DFT results

We ran hybrid DFT (HSE06) on a H interstitial paired with Ge incorporated on the Si sublattice in α-quartz SiO<sub>2</sub> (P3<sub>2</sub>21) (charge 0, spin 1/2, about C1 symmetry, nucleus: O with 2 Si at 1.61 to 1.62 Å, 2.79 Å from the atom with the most spin) (remark: this charge is never the stable one) and found that its local p-channel spin population (PAW-sphere projection) is 0.042 electrons.